Simulation summary

Formula; Symmetry; System; Method; Result; experiment
Hf2AlN MAX phase; -; -; DFT-r2SCAN; enthalpy of formation -1.19 eV per atom; -
Zr5N2; No. 15; (001) surface; DFT-r2SCAN; vacuum work function 2.83 eV; -
Y16Rh15In; No. 225; (110) surface; DFT-r2SCAN; E_surf 1.30 J/m²; -
Y3Pt4Ga7; No. 12; without spin polarization; r2SCAN+rVV10; average volume per atom 18.0 Å^3/atom; -
Tl2SnTe3; No. 62; -; r2SCAN+rVV10; "D_calc 7.44 g/cc; energy relative to the most stable decomposition products -18 meV per atom; cohesive energy (E_coh) 2.93 eV per atom"; density 7.53 g/cm³ (orthorhombic, directly measured)
KZnScTe3; No. 63; (130) surface; DFT-r2SCAN; E_surf 0.29 J/m²; -
Ti2Ni2Ga; P42/mnm; -; DFT-r2SCAN; calculated electronic band gap 0.00 eV; -
KAg2NbSe4; Ama2; -; DD-RSH-CAM with spin-orbit coupling; calculated lowest direct band-to-band transition energy minus band gap in DD-RSH-CAM 0.03 eV; -